Sc$_6$Ni$_{12}$Pt$_4$Si$_7$ in F$\bar{4}$3m, He at an interstitial site (He$_\text{i}$) by r²SCAN => E$_{bind}$ (single He interstitial) -0.90 eV, relaxation volume Ω$_{rel}$ of an interstitial helium atom 1.4 Å3, net cell magnetic moment change ΔM for one added He atom 0.00 Bohr magnetons
Lu$_2$AgCuO$_4$ in P$\bar{6}$m2, He at an interstitial site (He$_\text{i}$) by r²SCAN (remark: in a cell of 24 atoms) => E$_{bind}$ (single He interstitial) -0.82 eV, relaxation volume Ω$_{rel}$ of an interstitial helium atom 1.5 Å3
Sc$_2$Al$_2$S$_2$F$_7$ in I4/mmm, He at an interstitial site (He$_\text{i}$) by SCAN (remark: in a cell of 26 atoms) => E$_{bind}$ (single He interstitial) -0.12 eV, relaxation volume Ω$_{rel}$ of an interstitial helium atom 0.8 Å3
Rh$_3$GaSb in P4/nmm, He at an interstitial site (He$_\text{i}$) by r²SCAN (remark: in a cell of 40 atoms) => E$_{bind}$ (single He interstitial) -1.34 eV, relaxation volume Ω$_{rel}$ of an interstitial helium atom 3.1 Å3